* amorphous InGaZnO4 with an amorphous SiO2 overlayer (model #2), O atom (bonded to 1 Si at 1.60 Å and 1 In at 2.15 Å with an angle of 130°; 4.0 Å from the defect's centre; 0.5 Å into the amorphous SiO2 from the interface) at an O vacancy with 2 N in place of 2 O beside it (charge 0; 1.3 Å into the amorphous InGaZnO4 from the interface) in a stack: r2SCAN ΔSCF on HSE06 geometries (remark: atoms' shifts narrowly missed their lab check; one small model of the interface; includes a wider rearrangement of the stack; atoms move off their sites; includes this model's interface dipole) O 1s XPS peak shift toward higher binding energy from the average position inside the amorphous InGaZnO4 before the defect is introduced 0.75 eV
* In-Ga-O in the amorphous phase (In:Ga at. ratio 1:1), O atom (neighbours Ga at 1.87 Å (which has 5 O), In at 2.09 Å (5 O), In at 2.12 Å (5 O); 2.28 Å from the defect) at an O vacancy (charge +2; the missing O was bonded to 2 In and 2 Ga; nearest metals Ga at 2.0 Å, Ga at 2.1 Å, In at 2.4 Å, In at 2.5 Å and Ga at 3.2 Å): LAK ΔSCF on r2SCAN geometries (remark: not checked against measurements; a learned potential made the glass; without the cell's charged background, about 0.2 eV higher per unit of positive charge) O 1s binding energy relative to the average for oxygen in the defect-free film -0.15 eV
* bare Pt(111) slab, O atom (in C5MoO5; bonded to C and Mo) of reacted Mo(CO)6 (split into C5MoO5 (on Pt) and CO (on Pt)), adsorbed at an areal density of 0.94/nm²: RPBE ΔSCF on r2SCAN+rVV10 geometries (remark: not checked against measurements; other products may be lower) core-level shift (CLS) of O 1s, after addition of the surface's pre-adsorption work function, with respect to O bound to C in the free hexacarbonylmolybdenum(0) molecule -3.21 eV
* Ga-Zn-O in the amorphous phase (Ga:Zn at. ratio 1:5), O atom (neighbours Ga at 1.86 Å (which has 5 O), Ga at 1.90 Å (4 O), Zn at 2.04 Å (4 O), Zn at 2.17 Å (4 O)), pristine, quenched model 6: LAK ΔSCF on r2SCAN geometries (remark: not checked against measurements; a learned potential made the glass) O 1s binding energy relative to the average for oxygen in the defect-free film 0.92 eV